DFT results

When interstitial Pt in CuAu-ordered GaAlAs2 (space group P-4m2) (an ordered alloy) is calculated with DD-RSH-CAM (remark: this charge state isn't settled), the nearest-neighbour Pt–Ga distance, charge state +1 is 2.41 Å.